Task: estimate the PBEsol result for Mo (bcc) sigma-5 (310)[001] symmetric tilt boundary containing Re (1 solute atom per 0.78 nm²) (remark: the same calculation in r2SCAN missed its lab check).
Answer: segregation energy from a substitutional site in bulk Mo (negative if bound) (most stable site) -0.17 eV